DFT results

r2SCAN+rVV10 run on Br1 Mo1 P1 (space group P-6m2, #187), P = 1.5 GPa finished: density of electronic states g(E) within roughly 0.2 eV on either side of the Fermi level = 0.855 states/eV per atom
PBE+D3(BJ) run on Ga2 Li2 Se3 Te1 (space group P3m1, #156) (remark: doubtful) finished: density of electronic states g(E) within roughly 0.2 eV on either side of the Fermi level = 0.219 states/eV per atom
LDA run on Ag3Au3Sn2 (space group Pm), on the lattice of Ag3Cu3Sn2 finished: density of electronic states g(E) within roughly 0.2 eV on either side of the Fermi level = 0.236 states/eV per atom
rev-vdW-DF2 run on Ta2NbCN2 (space group Amm2) finished: density of electronic states g(E) within roughly 0.2 eV on either side of the Fermi level = 0.234 states/eV per atom
WC run on rock-salt hafnium mononitride, ε_biax = +1% in the (001) plane finished: density of electronic states g(E) within roughly 0.2 eV on either side of the Fermi level = 0.299 states/eV per atom, ⟨v_F⟩ = 10.98 10⁵ m/s
LDA run on rhombohedral antimony, P = 6 GPa (remark: doubtful) finished: density of electronic states g(E) within roughly 0.2 eV on either side of the Fermi level = 0.143 states/eV per atom
PBE run on Hg3 Ni4 Sn3 (space group P2/m, #10), ε_biax = -0.75% in the (001) plane finished: density of electronic states g(E) within roughly 0.2 eV on either side of the Fermi level = 0.499 states/eV per atom, strain energy per atom = 0.883 meV atom⁻¹, mean in-plane stress σ_∥ (positive = tensile) = -0.934 GPa
optB88-vdW run on Cd2 S1 Se1 (space group P4/nmm, #129), P = 1.5 GPa (remark: doubtful) finished: density of electronic states g(E) within roughly 0.2 eV on either side of the Fermi level = 0.111 states/eV per atom
LAK run on Au1 Pd1 Sn8 (space group C222, #21) finished: density of electronic states g(E) within roughly 0.2 eV on either side of the Fermi level = 0.387 states/eV per atom
PBE run on Nb2 O6 Ta1, sheet finished: density of electronic states g(E) within roughly 0.2 eV on either side of the Fermi level = 0.176 states/eV per atom
revTPSS run on Cd4 Se1 Te3 (space group P4/mmm, #123) finished: density of electronic states g(E) within roughly 0.2 eV on either side of the Fermi level = 0.312 states/eV per atom
PBEsol run on Ni3 Pt1 Si4 (space group R3, #146), -4.5% (0001) biaxial strain, out-of-plane dimension fixed finished: density of electronic states g(E) within roughly 0.2 eV on either side of the Fermi level = 0.362 states/eV per atom, strain energy per atom = 74.06 meV atom⁻¹, mean in-plane stress σ_∥ (positive = tensile) = -24.14 GPa
r2SCAN run on Pt2Au2CdGe (space group P-6m2), at 4.5 GPa finished: density of electronic states g(E) within roughly 0.2 eV on either side of the Fermi level = 0.366 states/eV per atom
PBE run on Al2 Co1 Ir1 (space group P4/mmm, #123) finished: density of electronic states g(E) within roughly 0.2 eV on either side of the Fermi level = 0.275 states/eV per atom, ⟨v_F⟩ = 4.487 10⁵ m/s, spin polarization P close to the Fermi level = 25.93 %, maximum atom-resolved spin moment = 0.324 μB
r2SCAN run on S5 Ta1 V1 (space group Pm, #6) finished: density of electronic states g(E) within roughly 0.2 eV on either side of the Fermi level = 0.382 states/eV per atom
PBE run on Au2 Ga1 Li4 Pb1 (space group R3m, #160), ε_biax = -3% in the (10-10) plane finished: density of electronic states g(E) within roughly 0.2 eV on either side of the Fermi level = 0.286 states/eV per atom, strain energy per atom = 8.196 meV atom⁻¹, mean in-plane stress σ_∥ (positive = tensile) = -2.396 GPa